First-principles data

With DFT-r2SCAN, we obtain for KMgBO3 [P2_13] a net magnetic moment μ of 0.00 μ_B/atom.